First-principles data

crystal  case  method  remark  result
glassy HfAl2O5  reaction Hf-O + HCl → Hf-Cl + H-O of one molecule with one Hf-O bond, at one 2.07 Å bond picked as typical, with the attacked Hf bonded to 7 O, and the leaving O to 1 Al and 2 Hf at angles of 109° and 114° to the bond  PBE0-D3(BJ) on r2SCAN+rVV10 geometries  the same calculation in r2SCAN+rVV10 missed its lab check on reaction energies; a learned potential made the glass; other bonds change too; the search is unsure in glasses with a metal; the molecule falls apart with no barrier; the attacked bond doesn't fully break  energy of reaction from the separated gas molecule and glass, negative when energetically favored 1.53 eV
the reaction Si(CH3)2(CHCH2)* → Si(CH3)2* + CH2CH* on Al/Cu-terminated η2-CuAl(001) (axes b < c < a)  -  rev-vdW-DF2  not checked against measurements  reaction energy at infinite separation of the adsorbed species 0.77 eV
the reaction Si3H8* + F* → SiH3SiH2SiH2* + HF* on Si-terminated tetragonal WSi2(112) precovered with 14.5 F per nm²  1.24 nm² cell  r2SCAN+rVV10//rev-vdW-DF2  not checked against measurements; the surface itself rearranges; the layer rearranges into a lower form than its reference; the layer rearranges into a higher form than its reference, and a lower one may exist; the layer has a lower arrangement that the search missed; may include a further rebuilding of the surface  reaction energy at infinite separation of the adsorbed species 0.17 eV
the reaction Hacac* → acac* + H* on Al-terminated Ni2Al3(10-11)  Hacac: acetylacetone (enol), acac: acetylacetonate  rev-vdW-DF2  not checked against measurements  reaction energy at infinite separation of the adsorbed species -0.80 eV